DFT results

A Cl atom (bonded to Zr, and to Ga of the surface; one of 2 alike) of intact adsorbed ZrCl4 on bare GaAs(110) surface (coverage 0.74 per nm²) was studied in HSE06 ΔSCF on r2SCAN+rVV10 geometries (remark: its lab check passed, but had no case like this), where its Cl 2p3/2 BE (vs. E_vac of the adsorbate-free surface, one-point calibration to experiment) equals 203.83 eV. Within r2SCAN on HSE06 geometries, the Si_Y–Vac_O complex in bixbyite Y2O3 (charge 0, spin 1/2, on the Y site with 6 O at a mean 2.28 Å, about C1 symmetry) (remark: this charge is never the stable one) is found to have a total spin-up minus spin-down population of the O atoms of 0.29 electrons, a total spin-up minus spin-down population of the Si atoms of 0.41 electrons and a total spin-up minus spin-down population of the Y atoms of 0.30 electrons. a lone Rh ad-atom on Au(111) was studied in PBEsol (remark: the same calculation in r2SCAN+rVV10 missed its lab check on metal adatoms; functionals disagree on its spin), where its E_b of the adatom relative to the free atom (negative = bound) equals -3.941 eV. Within rev-vdW-DF2//r2SCAN+rVV10, the reaction N2H4(g) → NH2* + NH2* (dissociative adsorption; NH2 goes to the Al adatom and NH2 to the N rest atom) at an adatom and the nearest rest atom (bare Al and bare N) on clean AlN(000-1) surface with aluminum adatoms in a (2×2) arrangement (1.00 nm² cell) (remark: not checked against measurements) is found to have an adsorption energy before reaction (negative if bound) of -2.01 eV and a reaction energy from separated reactants to product of -3.03 eV. Within HSE06 band edges on the r2SCAN+rVV10 line-up, the short-circuited Mo(110)/Pca2_1-Hf0.5Zr0.5O2(001)/Mo(110) heterostructure (8 cation planes thick, ordered alloy, bcc Mo strained to fit the film, abrupt single-domain model, polarization counted from cubic fluorite, with Ru in place of the metal of the electrode's first plane at its top interface, polarized toward the top interface) (remark: this method missed its lab check; an electrode reconstructed) is found to have a Φ_n (P pointing away from the interface) of 2.15 eV, a Schottky barrier for electrons Φ_Bn (P toward the contact) of 3.01 eV, a depth of the valence-band maximum below the electrode Fermi level (P away from the interface) of 3.64 eV and a φ_Bp at the interface where P points from the film into the electrode of 2.78 eV. The band of the Ta-Cl stretch of Cl bonded to Ta (one mode per cell) at the reacting site after the step TaCl5 → TaCl4* + Cl* on adsorbate-free Ir(111) (1.0 nm² cell) was studied in r2SCAN+rVV10 (remark: the product may have lower forms), where its average bond length for the stretching mode equals 2.294 angstrom and its Cartesian harmonic force constant k coupling the two atoms along their bond equals 13.1 eV/Å². The Y_Hf–Vac_O complex in HfZrO4 (space group #7) (polar orthorhombic phase, Hf and Zr in alternate (001) planes, charge 0, spin 1/2, on the O site with 2 Hf and 1 Zr at a mean 2.11 Å, about C1 symmetry, nucleus: Zr with 6 O at 2.03 to 2.22 Å, with the most spin) was studied in HSE06 (remark: the isotropic part is numerically unsure by about 3 MHz; the isotropic part lacks core polarization), where its isotropic hyperfine parameter a for zirconium-91 equals -81.0 MHz. Within harmonic transition-state theory on r2SCAN+rVV10//rev-vdW-DF2, the reaction MoHCp2* → MoH(Cp)* + (Cp)* on Mo/N-terminated β-Mo2N(001) (remark: the same calculation in rev-vdW-DF2 missed its lab check on barriers; an adsorbate's ring lies on the surface, and has nearly left its metal; no saddle, as the path falls straight to the products) is found to have a log10(k_f/s⁻¹) at 200 °C of 12.6, a log10(k_f/s⁻¹) at 300 °C of 12.6 and a log10(k_f/s⁻¹) at 400 °C of 12.7. The etch step *TiBr3 + HBr(g) → *TiBr3-Br + H (on 1 O), where Br is shared with Ti (HBr splitting its H-Br bond; once the site has reacted with 3 HBr) on bare anatase TiO2(001) (1.28 nm² cell) was studied in ωB97M-V//r2SCAN+rVV10 (remark: not checked against measurements; other bonds change too; the product isn't quite the equation's; the surface is metastable, as it has a lower form), where its reaction energy relative to the separated reactants equals -0.83 eV. Within optB88-vdW on rev-vdW-DF2 geometries, an ordered monolayer of the phosphonic acid C6H6F9O3P (R-PO(OH)2 → RPO3H* + ½ H2, R = 1H,1H,2H,2H-perfluorohexyl) on bare Ta(110) (3.72 molecules per nm², 2 per cell) (remark: not checked against measurements) is found to have an average reaction energy per adsorbate (uncoated surface and gas as reference, negative = favourable) of -3.80 eV. A Ga atom (bonded to 4 O at 1.85 to 1.88 Å) in amorphous In-Ga-Zn oxide (In:Ga:Zn = 1:4:1) (defect-free, quenched sample 3) was studied in r2SCAN with semicore states (remark: such values missed their lab check; a learned potential made the glass), where its quadrupole interaction constant C_Q of the ⁷¹Ga nucleus equals 15.4 MHz. A Zn atom (bonded to 4 O; 3.12 Å from the defect) at interstitial H (charge +1; as a hydroxyl; nearest metals Ga at 2.4 Å, Zn at 2.5 Å, In at 2.6 Å, In at 3.1 Å and Zn at 3.1 Å) in amorphous InGaZnO4 (cooled at 3 K/ps) was studied in r2SCAN (remark: such values missed their lab check; a learned potential made the glass), where its ⁶⁷Zn quadrupolar coupling constant C_Q equals 26.1 MHz and its EFG tensor asymmetry equals 0.59. La_Zr in zircon (ZrSiO4) (net spin 1 μB at charge 0 and 0 μB at charge -1) was studied in HISS (remark: such values missed their lab check), where its vertical emission energy for radiative capture of an electron by the defect in charge state 0 equals 4.68 eV and its Franck-Condon photoionization energy for hole release from charge 0 equals 2.73 eV. Within rev-vdW-DF2, the band of the Si-N stretch of NH bonded to Hf and Si (one mode per cell) at the reacting site after the step N-Hf(NH2)(NEtMe)2* + NH3 → N-Hf(NH2)2(NEtMe)* + HNEtMe (earlier: Hf(NEtMe)4 binds at N-H and loses NEtMe as HNEtMe, then NH3 replaces the grafted group's NEtMe with NH2, releasing HNEtMe) on β-Si3N4(0001) with 6.0 NH2 and 6.0 NH per nm² (1.5 nm² cell) (remark: such values missed their lab check in r2SCAN+rVV10; the product may have lower forms) is found to have a harm. freq. of 859 cm⁻¹. P on Si's site with added H near the interface of SiO2 on Si(001) (model 3) (7.7 Å into the Si from interface 1) was studied in TASK (remark: one site in one model; the passivant doesn't stay bonded at the defect; its depth differs with its charge; the same calculation in HSE06 missed its lab check), where its ε(+2/0) − E_VBM, Si equals 0.05 eV. the reaction Si(CH3)3(N(C(CH3)(NCH3))(CH3))* → Me-amd* + Si(CH3)3* on Ni(111) (Me-amd: N,N'-dimethylacetamidinate) was studied in rev-vdW-DF2 (remark: not checked against measurements), where its reaction energy relative to isolated adsorbed species, without coadsorbate interactions equals -0.55 eV. GaN(0001) with 75% of the surface Ga atoms terminated by OH and 25% by H2O, after adsorption of 1.9 HF/nm² (1.05 nm² cell) was studied in r2SCAN+rVV10 (remark: a rebuilt layer, which a real surface needn't reach; the polar slab has an unscreened field; the starting surface has a lower form), where its LUMO energy of the top half of the slab with respect to the vacuum level equals -3.19 eV. the aqueous conversion of [Fe(C7H4O3)(H2O)4]⁺ (octahedral, sextet, ligand bound by 1 carboxyl O and 1 phenolic O) to [Fe(C7H5O3)(OH)(H2O)3]⁺ (octahedral, sextet, ligand bound by 2 carboxyl O, protonated at phenolic O) (balanced by liquid water; ligand, in any protonation state: salicylate) was studied in ωB97M-V/SMD//B3LYP-D4 with no outer waters (remark: not checked against measurements), where its Gibbs energy change under standard-state conditions at 25 °C equals 14.4 kJ/mol. Within r2SCAN+rVV10//rev-vdW-DF2, the reaction Ni(PF3)4(g) + SiHCl3(g) + H2(g) → NiSi(s) + 4 PF3(g) + 3 HCl(g) (remark: this method missed its lab check, putting depositions too far uphill) is found to have a reaction free energy at 200 °C with each gas at 1 bar of 0.81 eV, a reaction free energy at 300 °C with each gas at 1 bar of 0.20 eV and a reaction free energy at 400 °C with each gas at 1 bar of -0.41 eV. Within harmonic transition-state theory on RPBE//rev-vdW-DF2, the decomposition of Si2H6* to SiH3SiH2* + H* over Co/Si-terminated CoSi(100) in the presence of coadsorbed CH2CHCH2 (3.4 nm⁻²) (1.17 nm² cell) (remark: the layer rearranges into a higher form than its reference, and a lower one may exist) is found to have a 300 °C reverse rate constant per site at unit coverages, log10(k/s⁻¹) of 12.9 and a log₁₀ of the reaction probability per gas-surface collision at 300 °C, without blocking by the layer of -6.6. Within r2SCAN, a Ga atom (bonded to 4 O; to 5 O without the defect; 3.20 Å from the defect) at interstitial H (charge -1; as H on metal; nearest metals Zn at 1.6 Å, Zn at 1.8 Å, Ga at 3.1 Å, Ga at 3.2 Å and Zn at 3.3 Å) in Ga-Zn-O in the amorphous phase (Ga:Zn at. ratio 1:1) (remark: not checked against measurements; a learned potential made the glass; usually not the lowest form at this charge; without the cell's charged background, about 0.2 eV higher per unit of positive charge; with the core hole its sign may differ) is found to have a Ga 1s XPS binding energy shift (initial-state approximation) referenced to the mean of all Ga sites in the defect-free film of -0.12 eV and an initial-state contribution to the Ga 1s binding energy shift, referenced to the same atom with no defect present of -0.28 eV. Within ωB97M-V//ωB97X-D3(BJ), the gas-phase ligand exchange Ir(Me-amd)(CO)2 + Al(CH3)3 → Ir(CH3)(CO)2 + Al(Me-amd)(CH3)2 (Me-amd: N,N'-dimethylacetamidinate) is found to have a transmission coefficient κ (Eckart tunneling, highest TS, 100 °C) of 1, a transmission coefficient κ (Eckart tunneling, highest TS, 200 °C) of 1, a transmission coefficient κ (Eckart tunneling, highest TS, 300 °C) of 1 and a transmission coefficient κ (Eckart tunneling, highest TS, 400 °C) of 1. Randomly placed Ar atoms on Al sites in Al (space group Fm-3m) (2.9 per 100 lattice sites, atoms at rest, averaged over directions) was studied in r2SCAN + Kubo-Greenwood on PBEsol geometries (remark: many defects may have changed form on relaxing), where its residual electrical resistivity equals 11.0 μΩ·cm and its specific residual resistivity of the defects ρ_0/c equals 3.8 μΩ cm per % of sites. Within PBEsol, the band of the O-H stretch of weakly hydrogen-bonded OH bonded to Si (the higher in wavenumber of 2 such; one mode per cell) at the reacting site after the step Mg-O-H* + HfCl4 → Mg-O-HfCl3* + HCl (earlier: MgCp2 binds at O-H and loses Cp as CpH, then H2O replaces the grafted group's Cp with OH, releasing CpH) on α-cristobalite SiO2(101) with a single-silanol density of 4.9 nm⁻² (1.6 nm² cell) (remark: not checked against measurements; the product may have lower forms) is found to have an IR band intensity per simulation cell (electric field along the surface normal) of 2.9 km/mol. Within DD-PBE0 on HSE06 geometries, the N_O–Sb_Sn complex in rutile SnO2 (charge +1, spin 1/2, about Cs symmetry, nucleus: Sn with 6 O at 2.05 to 2.09 Å, 4.71 Å from the atom with the most spin) (remark: the isotropic part lacks core polarization) is found to have a ¹¹⁹Sn isotropic hyperfine parameter of 17.1 MHz and an anisotropic part (A∥ − a)/2 of the ¹¹⁹Sn hyperfine interaction of 0.62 MHz. B on Si's site next to Mg on Si's site in 4H-SiC (space group P63mc) (4H polytype, charge -1, C1 symmetry, local vibrational mode: the highest of 3, mostly of atoms other than the defect's B, in a phonon gap) was studied in HSE06 at r2SCAN's lattice (remark: its lab check passed, but had no case like this; the ground state's spin is unsure), where its harm. freq. equals 720 cm⁻¹. Within r2SCAN, Rh_Cu in Cu (space group #225) (remark: not checked against measurements) is found to have an E_sol(Rh) vs. bulk Rh of 0.00 eV. Within rev-vdW-DF2, gaseous Fe(C7H8BO2)(C5H5) (C7H8BO2 has SMILES c1cc[c-](B2OCCO2)c1) (from the crystal with space group P212121, 4 formula units per primitive cell) is found to have an electric dipole moment of 1.27 D, a lowest normal-mode frequency (harmonic) of 34 cm⁻¹ and a mean bond length ⟨d(Fe–C)⟩ of 2.035 angstrom. Within r2SCAN+rVV10, the band of the twist of NH2 bonded to Hf and Si (one mode per cell) at the reacting site after the step N-H* + HfCl4 → N-HfCl3* + HCl on Si(100)-(2×1), with one NH2 and one H on each dimer, and every NH2 on the same side of the row (1.2 nm² cell) (remark: not checked against measurements; the product may have lower forms) is found to have an IR band intensity per simulation cell (electric field along the surface normal) of 0.0 km/mol. Within r2SCAN on r2SCAN+rVV10 geometries, a freestanding polar orthorhombic (Pmn2_1) HfO2 (100) slab with 8 cation layers (indexed on a 3.4 × 5.1 × 3.8 Å cell, with 3 H2O taken up on each face per 39 Å² cell) (remark: the same calculation in r2SCAN+rVV10 missed its lab check) is found to have a surface energy (mean of both faces, relative to the crystal and free H2O at 0 K) of -0.12 J/m2 and a total-energy change on adsorption per H2O added to the pristine slab (negative if stabilizing) of -1.675 eV. Within DD-PBE0 on HSE06 geometries, Y on Hf's site next to Y on Hf's site in HfSiO4 (space group I41/amd) (charge 0, spin 1, about C2h symmetry, nucleus: Si with 4 O at 1.59 to 1.68 Å, 1.68 Å from the atom with the most spin, mean of 2 alike) (remark: the isotropic part lacks core polarization) is found to have a ²⁹Si Fermi contact term of 14.6 MHz and an anisotropic part b of the silicon-29 hyperfine interaction (where A∥ = a + 2b) of -0.62 MHz. Within r2SCAN, BAs (F-43m) at 3.12% Sn occupancy of the B site (1.1×10²¹ Sn atoms per cm³) (periodic array of neutral dopants, at the undoped r2SCAN lattice, no spin-orbit coupling) (remark: not checked against measurements) is found to have a Fermi level relative to the conduction band minimum of the undoped host at the same electron concentration with a jellium background of 0.301 eV.